Calculations on the reaction GaCl3(g) → GaCl2* + Cl* (dissociative adsorption) at two atoms of one trimer (bare As and bare As) on clean (111)B surface of InAs with 2×2 reconstruction (1.92 nm² surface cell) with r2SCAN+rVV10 (remark: this method missed its lab check on barriers) yield an activation energy with respect to the adsorbed reactant of 1.41 eV, an E$_{TS}$ − E(separated reactants) of 0.38 eV and a barrier for the reverse reaction of 0.83 eV.
Calculations on the aqueous cleavage of the Sn-O bond of Sn(CH3)2(OH)-OSn(OH)2CH3 (a cluster model of a tin-oxo resist) by HF with H3O⁺ (3 further explicit waters, etchant at 1 mol/L, its parts already together, a path on which the metal first binds the new group) with ωB97M-V/SMD//B3LYP-D4 (remark: this method missed its lab check; a lower path may exist; the metal has fewer neighbors than in many solids, so may react far more easily than its film; the metal may hold too few waters; ωB97M-V's barriers on metals are below measured ones; forms with a further bridge, which can be much lower, were left out) yield a largest free energy barrier at 25 °C measured from the reactants or any preceding minimum of 31.7 kJ/mol and a log10 of the Eyring rate constant per bond (s⁻¹) at 25 °C and 1 M preassociated etchant of 7.2.
Calculations on the aqueous cleavage of the Si-O bond of Si(OH)2F-OSi(OH)3 (a cluster model of SiO2) by HF (1 further explicit water, etchant at 1 mol/L, associative path) with ωB97M-V/C-PCM//B3LYP-D4 (remark: this method missed its lab check; the change with temperature is unreliable) yield a base-10 logarithm of the per-bond Eyring rate in s⁻¹ at 80 °C and an etchant concentration of 1 mol L⁻¹ of 2.3.
Calculations on an In atom (bonded to 6 O; 3.99 Å from the defect) at interstitial H (charge -1; as H on metal; nearest metals In at 1.8 Å, In at 1.9 Å, In at 3.0 Å, In at 3.5 Å and Zn at 3.6 Å) in amorphous In-Zn oxide (In:Zn = 5:1) with LAK on r2SCAN geometries (remark: such values missed their lab check, which had only other elements; a learned potential made the glass; usually not the lowest form at this charge) yield a QCC C_Q for In-115 of 173 MHz.
With r2SCAN+rVV10, we obtain for the etch step (*N)(*O)2SiF + HCl(g) → (*N)(*O)SiClF + *OH (HCl breaking the Si-O back bond) on Si$_2$N$_2$O (amorphous, surface groups per nm²: 1.7 NH$_2$, 3.4 OH, 3.4 NH) (bond cleavage at the Si initially bound to F (1.59 Å), O (1.62 Å), O (1.62 Å) and N (1.70 Å), the broken bond being 1.62 Å long, 1.18 nm² cell) (remark: one patch of a glass that a learned potential made; one site of one small amorphous model; the surface is metastable, as it has a lower form) a Hirshfeld (stockholder) charge of the reacting silicon atom in the activated complex of 0.57 e, a Hirshfeld (stockholder) charge of the reacting chlorine atom in the activated complex of -0.23 e and a Hirshfeld (stockholder) charge of the reacting hydrogen atom in the activated complex of 0.12 e.
With r2SCAN-D4//ωB97X-D3(BJ), we obtain for the gas-phase ion-pair formation e⁻ + As(NH2)(NHtBu)2 → As(NHtBu)2⁺ + NH2⁻ + e⁻ (remark: not checked against measurements) a thermodynamic threshold energy at 0 K of 7.73 eV.
With BEEF-vdW on rev-vdW-DF2 geometries, we obtain for an ordered monolayer of the carboxylic acid C12H24O2 (R-COOH → RCOO* + ½ H2, R = undecyl) on clean Rh(111) single-crystal surface (molecules packed at 4.6 per nm², 2 to a cell) (remark: not checked against measurements) a ΔE$_{rxn}$ per molecule (vs uncoated surface + gas, negative if favourable) of -1.21 eV and a work function of the bare surface of 5.36 eV.
With PBEsol ΔSCF on r2SCAN+rVV10 geometries, we obtain for a surface O atom (bonded to 3 La, and to Zr of the adsorbate; 0.4 Å below the adsorbate-free surface's top heavy atom) beside the adsorbed product of the step O-Zr(C5H5)(NMe2)2* + H2O → O-Zr(C5H5)(NMe2)(OH)* + HNMe2 (earlier: ZrCp(NMe2)3 binds at O-H and loses NMe2 as HNMe2) on hydroxylated hexagonal La$_2$O$_3$(0001) (10.0 OH/nm²) (areal coverage of 0.83 per square nanometer) (remark: its lab check passed, but had no case like this; one of several forms of this termination; the surface is metastable, as it has a lower form; the product may have lower forms; a little less sure, as it converged slowly) an O 1s binding energy (referenced to the vacuum level of the adsorbate-free surface, calibrated to one measured line) of 532.51 eV.